Calculated properties

ZrGeO4 (I-4m2), +4.5% biaxial strain in the (110) plane, other dimensions held by DFT-LDA → strain energy per atom 56.90 meV atom⁻¹, mean in-plane stress (negative in compression) 15.60 GPa
orthorhombic Al1 Ga1 In1 Sb3 (Imm2), -1% biaxial strain in the (100) plane by DFT (PBE) → strain energy per atom 1.852 meV atom⁻¹, mean in-plane stress (negative in compression) -0.905 GPa
rhombohedral Bi1 Sb3 Te6 (R3m), +1.5% biaxial strain in the (0001) plane, other dimensions held by PBE+D3(BJ) → strain energy per atom 4.356 meV atom⁻¹, mean in-plane stress (negative in compression) 1.406 GPa
ZrSi2-type HfGe2, +1% biaxial strain in the (001) plane by PET-OMAD-S (machine-learned potential) → strain energy per atom 1.805 meV atom⁻¹, mean in-plane stress (negative in compression) 1.667 GPa
AlTaO4 (C2/m), +3% shear strain between [010] and [001] by DFT (PBE) → strain energy per atom 2.409 meV atom⁻¹, σ_shear 2.121 GPa
CdHgBe2S4 (P3m1), -1.5% uniaxial strain along [0001] by PBE+rVV10L → strain energy per atom 1.843 meV atom⁻¹, σ_uniaxial (tensile > 0) -1.916 GPa
In5Al3P7As (Cm), +3% biaxial strain in the (001) plane, other dimensions held by PET-OMAD-S (machine-learned potential) → strain energy per atom 19.26 meV atom⁻¹, mean in-plane stress (negative in compression) 4.057 GPa
spinel CdAl2O4, -0.8% uniaxial strain along [001] by MACE-MPA-0 (machine-learned potential) → strain energy per atom 0.183 meV atom⁻¹, σ_uniaxial (tensile > 0) -0.666 GPa
In1 Sb1 Te3, nanosheet, +1.6% biaxial strain in its plane by MACE-MPA-0 (machine-learned potential) → strain energy per atom 3.231 meV atom⁻¹, mean in-plane 2D stress (positive = tensile) 0.971 N/m
CeYCo6B4 (P6/mmm), -1.5% biaxial strain in the (0001) plane by PET-OMat-S (machine-learned potential) → strain energy per atom 4.707 meV atom⁻¹, mean in-plane stress (negative in compression) -4.796 GPa
MgPd3 (Cmmm), -1.2% uniaxial strain along [001] by DFT (PBE) (remark: doubtful) → strain energy per atom 0.538 meV atom⁻¹
cubic spinel Ge3N4, +1% biaxial strain in the (111) plane by DFT-LDA → strain energy per atom 3.247 meV atom⁻¹, mean in-plane stress (negative in compression) 5.987 GPa
tetragonal ordered HfSn0.5Si0.25Ge0.25O4 (P-4m2), -1% uniaxial strain along [100] by PET-OMAD-S (machine-learned potential) (remark: doubtful: the cells may differ in a second way, such as a distortion that only some of them made, so their differences needn't come from the stated change) → strain energy per atom 0.211 meV atom⁻¹, σ_uniaxial (tensile > 0) -1.923 GPa
WMoTe4, sheet, -0.8% biaxial strain in its plane by DFT (PBE) → strain energy per atom 1.755 meV atom⁻¹, mean in-plane 2D stress (positive = tensile) -0.861 N/m
LaH2F (P6/mmm), -3% uniaxial strain along [11-20], other dimensions held by DFT (PBEsol) → strain energy per atom 5.453 meV atom⁻¹, σ_uniaxial (tensile > 0) -3.465 GPa
tetragonal ordered W0.75Mo0.25O3 (P4), +2% uniaxial strain along [001], other dimensions held by DFT (PBEsol) → strain energy per atom 2.234 meV atom⁻¹, σ_uniaxial (tensile > 0) 2.831 GPa
cubic ordered Al0.75In0.25As (P-43m), +0.5% uniaxial strain along [110] by GFN1-xTB (tight binding) → strain energy per atom 0.081 meV atom⁻¹, σ_uniaxial (tensile > 0) 0.255 GPa
tetragonal Ga1 Mg2 P4 V1 (I-4), +1% biaxial strain in the (100) plane by r2SCAN meta-GGA → strain energy per atom 1.026 meV atom⁻¹, mean in-plane stress (negative in compression) 0.742 GPa
anti-Ruddlesden-Popper Ba4Sb2O (I4/mmm), +1.5% uniaxial strain along [110] by DFT (PBE) → strain energy per atom 1.362 meV atom⁻¹, σ_uniaxial (tensile > 0) 0.826 GPa
cubic Hf1 O1 S1 (P213), +1.5% biaxial strain in the (001) plane, other dimensions held by PET-MAD-S 1.6+D3(BJ) (machine-learned potential) → strain energy per atom 7.530 meV atom⁻¹, mean in-plane stress (negative in compression) 5.142 GPa
cubic SrTiO3 (Pm-3m), -1.6% biaxial strain in the (001) plane by PET-OMAD-S (machine-learned potential) → strain energy per atom 7.299 meV atom⁻¹, mean in-plane stress (negative in compression) -6.440 GPa
trigonal Pt1 S2 (P-3m1), +2% biaxial strain in the (0001) plane by DFT-LDA → strain energy per atom 11.13 meV atom⁻¹, mean in-plane stress (negative in compression) 5.304 GPa
monoclinic Nb1 O12 Ti5 (C2/m), -2.4% biaxial strain in the (001) plane by PET-MAD-S 1.6 (machine-learned potential) → strain energy per atom 15.82 meV atom⁻¹, mean in-plane stress (negative in compression) -10.26 GPa
antifluorite K2ReBr6 (Fm-3m), +2.4% biaxial strain in the (001) plane by CHGNet 0.3.0 (machine-learned potential) (remark: not the ground state) → strain energy per atom 0.744 meV atom⁻¹, mean in-plane stress (negative in compression) 0.137 GPa
monoclinic ordered WS0.25Se1.75 (Cm), +1.5% uniaxial strain along [100] by DFT-LDA → strain energy per atom 0.874 meV atom⁻¹, σ_uniaxial (tensile > 0) 0.884 GPa
zinc-blende ZnS, -1% uniaxial strain along [110] by PBE+D3(BJ) → strain energy per atom 0.580 meV atom⁻¹, σ_uniaxial (tensile > 0) -0.913 GPa
orthorhombic ordered Sn0.5Si0.5 (Pmma), -3% biaxial strain in the (010) plane by GFN1-xTB (tight binding) → strain energy per atom 14.38 meV atom⁻¹, mean in-plane stress (negative in compression) -2.509 GPa
Bi1 Nb1 Se4, nanosheet, +1.5% uniaxial strain in its plane, at right angles to a shortest lattice vector, other dimensions held by SevenNet-l3i5 (machine-learned potential) → strain energy per atom 1.234 meV atom⁻¹, σ_2D (uniaxial, tensile positive) 0.588 N/m
rhombohedral N1 Na1 O3 (R32), +4.5% shear strain between [1-100] and [0001] by PET-MAD-S 1.6 (machine-learned potential) → strain energy per atom 0.417 meV atom⁻¹, σ_shear 0.281 GPa
monoclinic ordered In0.25Ga0.375Al0.375N (Cm), +1.5% uniaxial strain along [001] by DFT (PBE) → strain energy per atom 2.045 meV atom⁻¹, σ_uniaxial (tensile > 0) 3.648 GPa
trigonal Ga1 In5 N6 (P31m), +2% uniaxial strain along [1-100] by GFN1-xTB (tight binding) → strain energy per atom 1.850 meV atom⁻¹, σ_uniaxial (tensile > 0) 1.821 GPa
AgI (F-43m), -1.5% biaxial strain in the (001) plane by PET-OMAD-S (machine-learned potential) → strain energy per atom 0.632 meV atom⁻¹, mean in-plane stress (negative in compression) -0.212 GPa